Within transition-state theory on RPBE//r2SCAN+rVV10, the etch step (*Si)2SiCl2 + Cl(g) → (*Si)SiCl3 + *Si• (Cl• breaking the Si-Si back bond; once the site has reacted with 1 Cl2) on Si(100)-(2×1) slab fully Cl-capped at the dimers, one Cl per dimer atom (surface unit cell of 1.18 nm²) (remark: r2SCAN+rVV10 missed its lab check on barriers; includes the strain of a crowded layer; semilocal DFT tends to lower or remove radicals' barriers; the path was followed in a higher electronic state; the saddle may be that of another motion) is found to have a log10 of the rate constant (s⁻¹) from the adsorbed state at 25 °C of 4.5, a log10 of the rate constant (s⁻¹) from the adsorbed state at 250 °C of 7.8 and a log10 of the rate constant (s⁻¹) from the adsorbed state at 600 °C of 9.6.

Within DFT (r2SCAN), the tetragonal (P42/nmc) phase of Hf0.5Zr0.5O2 doped with Sr on 6.25% of cation sites, with 3.12% of the O sites vacant for charge compensation (zero external stress, random alloy modelled by one Hf15Zr15Sr2O62 SQS) (remark: the same calculation in r2SCAN+rVV10 missed its lab check; the tetragonal cell is distorted, and is tetragonal only on average) is found to have an orientationally averaged static dielectric constant, clamped cell of 32.6, a lowest principal clamped static permittivity ε^S of 28.2, a middle principal static relative permittivity at fixed strain of 31.6 and a largest principal static dielectric constant at fixed strain of 38.0.

In(EtCp) adsorbed on α-cristobalite SiO2(101) with 4.9 single silanols per nm² (molecularly adsorbed at 0.61 per nm²) was studied in RPBE-D3//r2SCAN+rVV10 (remark: the same calculation in r2SCAN+rVV10 missed its lab check), where its adsorption energy, defined as E(adsorbate/surface) − E(surface) − E(free adsorbate) equals -0.69 eV.

an isolated pair of neutral Ne atoms (lowest electronic state found, relative to the separate atoms) was studied in scalar-relativistic MP2 (remark: the same calculation in r2SCAN missed its lab check on noble gases' repulsion below 80 eV), where its interaction energy at a separation of 0.1 Å equals 7648.1 eV, its interaction energy at a separation of 0.125 Å equals 5366.5 eV, its interaction energy at a separation of 0.15 Å equals 3960.6 eV, its interaction energy at a separation of 0.2 Å equals 2396.7 eV, its interaction energy at a separation of 0.25 Å equals 1571.5 eV and its interaction energy at a separation of 0.3 Å equals 1062.6 eV.